O at the Ru(0001)/TiN(111) coincidence interface with N-terminated TiN (one solute per 1.01 nm² of interface, lattice-matched at 16:13 surface cells with a 13.9° twist, mismatch strain of 0.3% and 0.3% taken up by TiN) was studied in r2SCAN (remark: not checked against measurements; an idealized interface, with no sites tried inside the TiN), where its free-surface segregation energy from an interstitial site in bulk Ru (negative if bound) (solute on the TiN fracture surface) equals -2.01 eV.
Within r2SCAN, oxygen at the coincidence-lattice interface between Ru(0001) and the Si-terminated (111) face of cubic 3C-SiC (one solute per 0.76 nm² of interface, lattice-matched at 4:3 surface cells with a 30° twist, mismatch strain of 1.4% and 1.4% taken up by SiC) (remark: not checked against measurements; an idealized interface, with no sites tried inside the SiC) is found to have a free-surface segregation energy from an interstitial site in bulk Ru (negative if bound) (solute on the Ru fracture surface) of -4.30 eV.
Within r2SCAN, B at the coincidence interface of Ru(0001) with Ta-terminated WC-type TaN(0001) (one solute atom per 1.01 nm², matched at 16:13 surface cells, rotated by 13.9°, TaN strained by 2.2% and 2.2%) (remark: not checked against measurements; an idealized interface, with no sites tried inside the TaN; the host has moments that may be an artifact; the conductor would break within itself first) is found to have a free-surface segregation energy from an interstitial site in bulk Ru (negative if bound) (solute on the Ru fracture surface) of -1.21 eV.
B at the (11-21)[1-100] symmetric tilt grain boundary in hcp Ru (one solute atom per 0.84 nm²) was studied in r2SCAN (remark: not checked against measurements; the host has moments that may be an artifact), where its free-surface segregation energy from an interstitial site in bulk Ru (negative if bound) (solute left where the cleavage finds it) equals -1.62 eV.